First-principles data

We ran PET-MAD-S 1.6 (machine-learned potential) on Ba4HfSnO8 (Cmmm) and found that its bulk modulus B is 112 GPa.
When TaRhPt2 (No. 123) is calculated with DFT-r2SCAN, the bulk modulus B is 289 GPa.
When Be2Hg2Zn3Te7 (No. 160) is calculated with PET-OMat-S (machine-learned potential), the bulk modulus B is 42 GPa.
We ran DFT-PBEsol on In2Al3As3Sb2 (Imm2) and found that its bulk modulus B is 58 GPa.
We ran DFT-PBEsol on Zr2PdP3 (No. 115) and found that its bulk modulus B is 149 GPa.
When LiNbIrGa (No. 216) is calculated with DFT-PBEsol, the bulk modulus B is 186 GPa.
We ran MACE-MPA-0 (machine-learned potential) on Mo3Co (No. 65) and found that its bulk modulus B is 286 GPa.
When indium(III) arsenate (No. 63) is calculated with PET-OMat-S+D3(BJ) (machine-learned potential), the bulk modulus B is 82 GPa.
When Cu6ZnGe (No. 187) is calculated with DFT-PBEsol, the bulk modulus B is 151 GPa.
When MgCuPtAl (No. 216) is calculated with DFT-PBEsol, the bulk modulus B is 136 GPa.
When ScSeF (P63/mmc) is calculated with PET-MAD-S 1.6 (machine-learned potential), the bulk modulus B is 105 GPa.
When Hf2IrSi2 (No. 71) is calculated with DFT-HSE06, the bulk modulus B is 198 GPa.